At the HSE level, P21/c monoclinic Hf0.5Zr0.5O2 with 6.25% Al and 6.25% Ga cation-site substitution and 3.12% compensating O-site vacancies (σ = 0, single SQS configuration, Hf14Zr14Al2Ga2O62) shows an average low-frequency dielectric constant at constant strain of 17.9, a minimum principal value of the static relative permittivity tensor at fixed strain of 15.9, an intermediate principal low-frequency dielectric constant at constant strain, ionic plus electronic of 18.3 and a highest principal component of the static clamped-strain permittivity of 19.5.

At the GGA-PBEsol level, polar Pca2₁ HfO2 containing Yb on 12.5% of cation sites together with compensating O-site vacancies on 3.12% of O sites (σ = 0, single SQS configuration, Hf28Yb4O62) shows an average low-frequency dielectric constant at constant strain of 23.4, a static dielectric constant along the long a axis at fixed strain of 20.1, a κ along b (static, fixed strain) of 23.6 and an ε33^S (static, polar axis c) of 26.6.

At the GGA-PBEsol level, polar Pca2₁ ZrO2 containing Sr on 3.12% of cation sites together with compensating O-site vacancies on 1.56% of O sites ((001) growth plane, -1% biaxial strain, disorder represented by a single quasi-random Zr31SrO63 supercell) (remark: not checked against measurements) shows an average low-frequency dielectric constant at constant strain of 25.5, a through-thickness static dielectric constant at fixed strain of 27.9, an average high-frequency dielectric constant ε∞ of 5.45, a static dielectric constant along the long a axis at fixed strain of 22.0, a κ along b (static, fixed strain) of 26.7 and an ε33^S (static, polar axis c) of 27.9.

According to r2SCAN+rVV10 with PBEsol's Born charges and ε∞, anatase TiO2:Zr (1 Zr_Ti per 8 f.u.) (stress-free, space group P-42m, the ideal anatase cell's axes a ≤ b, single domain at 0 K and fixed strain) (remark: this method missed its lab check) has a directionally averaged static relative permittivity εr of 61.3, a zero-frequency relative permittivity along a of 79.0, a static permittivity in the b direction of 79.0 and a static k value in the c direction of 25.8.

At the r2SCAN+rVV10 level, monoclinic P21/c HfO2 doped with 37.5% Sn on the cation sites (σ = 0, single SQS configuration, Hf20Sn12O64) (remark: the monoclinic phase is strongly distorted) shows an average low-frequency dielectric constant at constant strain of 21.5, a minimum principal value of the static relative permittivity tensor at fixed strain of 14.1, an intermediate principal low-frequency dielectric constant at constant strain, ionic plus electronic of 20.6 and a highest principal component of the static clamped-strain permittivity of 29.8.

At the LDA level, the 8-formula-unit CaTiO3 perovskite supercell with 4 Sn substituted for Ti (one SQS supercell relaxed to zero stress, P1 symmetry, apc ≤ bpc ≤ cpc, monodomain, fixed-strain response at T = 0 K) (remark: the same calculation in r2SCAN+rVV10 missed its lab check; the cell is polar, so this may be a frozen ferroelectric's response; r2SCAN+rVV10 overestimates undoped CaTiO3's permittivity) shows a directionally averaged static relative permittivity εr of 40.5, a zero-frequency relative permittivity along a of 57.9, a static permittivity in the b direction of 30.4 and a static k value in the c direction of 33.3.

According to r2SCAN+rVV10, 6.25 cat.% Y-doped tetragonal (P42/nmc) ZrO2 with charge-compensating vacancies on 1.56% of the oxygen sites and the dopants filling consecutive cation planes perpendicular to the c axis of the polar phase (Zr30Y2O63 supercell, zero stress) (remark: this method missed its lab check) has an average low-frequency dielectric constant at constant strain of 40.5, a minimum principal value of the static relative permittivity tensor at fixed strain of 20.7, an intermediate principal low-frequency dielectric constant at constant strain, ionic plus electronic of 49.5 and a highest principal component of the static clamped-strain permittivity of 51.3.

According to LDA, tetragonal (P42/nmc) HfO2 with Zr on 50% of the cation sites (stress-free, one quasi-random Hf16Zr16O64 cell) (remark: the same calculation in r2SCAN+rVV10 missed its lab check; functionals disagree widely) has an average low-frequency dielectric constant at constant strain of 46.2, a minimum principal value of the static relative permittivity tensor at fixed strain of 19.1, an intermediate principal low-frequency dielectric constant at constant strain, ionic plus electronic of 58.9 and a highest principal component of the static clamped-strain permittivity of 60.5.